{"compound": "4H-silicon carbide", "space_group": "P63mc", "system": "Cl at the C position adjacent to Sc at the Si position, 4H polytype, charge -1, spin 1/2, on the hexagonal site of C and the quasi-cubic site of Si, about C1 symmetry, nucleus: C with 4 Si at 1.86 to 1.90 Å, 4.37 Å from the atom with the most spin", "method": "DFT-HSE06", "A(¹³C) principal value (smallest in magnitude) [MHz]": 28.2, "A(¹³C) principal value (second largest in magnitude) [MHz]": 28.5, "principal ¹³C hyperfine coupling constant of largest magnitude [MHz]": 31.1, "part of the ¹³C hyperfine constant a_iso due to core-electron spin polarization [MHz]": -0.04}